DFT results

## Ta₂Mo₂C₃ (space group I4/mmm)
r2SCAN results
shear modulus: 193 GPa
Young's modulus: 478 GPa

## Co2As2O7 (space group Cc)
r²SCAN+U results
shear modulus: 44 GPa
Young's modulus: 116 GPa